| formula | system | functional | remark | result |
|---|---|---|---|---|
| hydroxylated α-cristobalite SiO2(101) with 4.9 single silanols per nm² | reaction O-ZrCl3* + H2O → O-ZrCl2(OH)* + HCl (co-reactant's ligand exchange; following O-H* + ZrCl4 → O-ZrCl3* + HCl; the grafted Zr is bonded to one O and one OH of the surface), 1.63 nm² cell | HSE06-D3(BJ)//r2SCAN+rVV10 | not checked against measurements | adsorption energy before reaction, E(adsorbed) − E(separated) -0.93 eV; net reaction energy including product desorption, from separated reactants to separated products 0.32 eV; E_rxn with the gaseous product still adsorbed, relative to the separated reactants 0.09 eV; product desorption energy 0.23 eV |
| Si(111) with one H bonded to every outermost Si atom | etch step (*Si)GeH(OH)2 + HF(g) → *SiH + GeHF(OH)2(g) (HF breaking the last Ge-Si back bond), 1.15 nm² cell | RPBE//r2SCAN+rVV10 | not checked against measurements | E_ads of the reactant prior to reaction (more negative = stronger binding) -0.25 eV; reaction energy ΔE = E(separated products) − E(separated reactants) -0.53 eV; energy change from the separated reactants to the products as adsorbed, desorption not included -0.37 eV; E_des of the gaseous product -0.16 eV |